First-principles data

| compound | space group | case | functional | remark | result |
|---|---|---|---|---|---|
| B2NP | No. 156 | - | MACE-MPA-0 (machine-learned potential) | - | elastic modulus C44 87.09 GPa; polycrystalline Poisson's ratio ν (Hill average) 0.290; Vickers hardness predicted by an empirical model 13.83 GPa; polycrystalline longitudinal sound velocity 10.07 km/s; transverse elastic wave velocity in the polycrystal 5.479 km/s; θ_D^el 872.8 K |
| SnNiCa | No. 129 | - | DFT (r2SCAN) | - | minimum optical phonon frequency ω_min at the Γ point (imaginary modes negative) 29.78 cm^-1 |
| Ca2O5I | No. 5 | - | DFT (r2SCAN) | - | minimum optical phonon frequency ω_min at the Γ point (imaginary modes negative) 141.8 cm^-1 |
| AlRh2Mo | No. 123 | - | PBEsol+DMFT | - | calculated band-gap energy 0.0 eV |
| Al6WNbHf4 | No. 12 | - | hybrid DFT (HSE06) | - | volume per atom 18 A^3/atom |
| AuCs2Cl | No. 63 | (001)-plane biaxial strain: +1.2% | BEEF-vdW | doubtful: it relaxed to a cell whose proportions differ from the given one's by over 8% | calculated minimum vertical band gap 1.921 eV |
| ZnCuAgSiSe4 | No. 82 | - | HSE12 | - | volume per atom 23 A^3/atom |
| Mo3Ta3Ge2Si | No. 189 | - | r2SCAN+SOC | - | calculated band-gap energy 0.0 eV |